{"formula": "Sn5GeN8", "sg": "Pm", "xc": "SevenNet-l3i5 (machine-learned potential)", "remark": "doubtful: the cell and its end members may not have kept one structure", "ΔE_mix vs. P63/m Sn3N4 and P63/m Ge3N4 [meV/atom]": 30.40}